Calculated properties

FeRuBi2O6 (space group #146), -1.6% [0001] uniaxial strain by GGA-PBEsol -> computed bandgap 0.00 eV
SnC (space group #187) by HSE06@PBE -> computed bandgap 1.01 eV
Cu2TaNbS6 (space group Pmc21), +1.6% uniaxial strain along [010] by r2SCAN0 -> computed bandgap 1.95 eV
vaterite CaCO3 (Ama2 model), pressurized to 10 GPa by GW (G0W0@PBE) -> computed bandgap 7.43 eV
SnNiAuIn (space group #156) by r²SCAN -> computed bandgap 0.00 eV
Cd2HgSeTe2 (space group P3m1), +1.5% biaxial strain in the (0001) plane, other dimensions held by PBEsol+D3(BJ) (remark: doubtful: the gap is so narrow that the bands may be crossed or inverted) -> computed bandgap 0.02 eV
SnZnTi6 (space group #187), +1% biaxial strain parallel to (11-20) by HSE -> computed bandgap 0.00 eV
ordered GeSe0.5Te0.5 (space group #8), +1.5% strain along [010], no Poisson relaxation by HSE06@PBE -> computed bandgap 0.66 eV
SnTi2SrO6 (space group #225) by GGA-PBEsol -> computed bandgap 1.41 eV
ZrTi7N8 (space group P2/m), +2.4% uniaxial strain along [001] by GGA-PBEsol -> computed bandgap 0.00 eV
Sn2Ag3Ni3 (space group #25) by GGA-PBEsol -> computed bandgap 0.00 eV
Zn2SO4 (space group P2/c), +1.5% biaxial strain in the (001) plane by PBE0@PBE -> computed bandgap 4.24 eV
In4GaAlN6 (space group P3m1), +1% uniaxial strain along [11-20] by HSE06@PBE -> computed bandgap 1.32 eV
ordered Ge0.5Si2.5N4 (space group #6), +1.5% biaxial strain parallel to (001) by GGA-PBE -> computed bandgap 3.70 eV
Y2O3 (space group R-3c) by LDA -> computed bandgap 4.32 eV [experiment: Y2O3 (Ia-3): band gap = 5.6 eV (approximate value)]
Al4PAs2Sb (space group Pmm2) by r²SCAN -> computed bandgap 1.25 eV
TiHfSrBaO6 (space group #129) by HSE -> computed bandgap 3.15 eV
half-Heusler ZnLiP by GGA-PBE -> computed bandgap 1.34 eV [experiment: band gap = 2.04 eV (half-Heusler)]
Pb2HfTiO6 (space group P4mm) by r2SCAN+rVV10 -> computed bandgap 2.86 eV
α-GeTe, +2.25% biaxial strain parallel to (0001), zero out-of-plane strain by GW (G0W0@PBE) -> computed bandgap 0.88 eV [experiment: unstrained GeTe (R3m): optical gap = 0.5 eV]
NbTaO5 (space group #10) by r²SCAN -> computed bandgap 2.24 eV
Cs2AgSbCl6 double perovskite (space group Fm-3m), -1.5% biaxial strain in the (001) plane by HSE06@PBE -> computed bandgap 2.02 eV
α-MgCl2 by LDA -> computed bandgap 4.98 eV [experiment: band gap = 9.2 eV]
Cu3RuW2Ti2 (space group #107) by LDA (VWN) -> computed bandgap 0.00 eV